crystal, symmetry, theory, result
MgAg8Al2, C2/m, r2SCAN meta-GGA, bulk elastic modulus 101 GPa
K3Pm2TbSe6, C2/m, r²SCAN+rVV10, shortest Tb–Se distance 2.90 Å; shortest Pm–Se distance 2.95 Å; shortest K–Se distance 3.27 Å
NiRuZnAl, F-43m, r2SCAN meta-GGA, CIELAB lightness 77; a* (CIELAB colour) 0.00; CIELAB b* 2; chroma C* 2
CrAu14In, Amm2, r2SCAN meta-GGA, net magnetization 0.18 T; spin polarisation at the Fermi level -11 %